Simulation summary

Calculations on the encounter complex for gas-phase conversion of SnH₂(CH₃)₂ and BH₃ into SnH₃(CH₃) and BH₂CH₃ by ligand exchange (S = 0) with ωB97X-D3(BJ) yield a length of the Sn–C bond that is cleaved in the reaction of 2.11 Å, a Mayer bond index of the Sn-C bond that the reaction cleaves of 1.08, a length of the B–H bond that is cleaved in the reaction of 1.29 Å, a Mayer bond index of the B-H bond that the reaction cleaves of 0.58, a r_Sn–H (bond formed during the reaction) of 1.92 Å and a Mayer bond order of the Sn–H bond formed in the reaction of 0.36.